tantalum nitride Ta2N in P-31m, #162, helium interstitial, ground-state configuration, He adjacent to 3 Ta and 3 N by DFT (r2SCAN) → nearest He–Ta separation 1.94 Å, nearest He–N separation 2.21 Å, shortest distance from He to any Ta site of the undistorted host lattice 1.74 Å